Simulation summary

At the r2SCAN+U level, Ba2MgCoCr2F14 (space group C2/c, no. 15) shows a mean atomic volume of 12.9 Å3/atom.
At the r2SCANh level, NaAgGa2O4 (space group I-4, no. 82) shows a magnetic moment per atom of 0.00 Bohr magnetons per atom.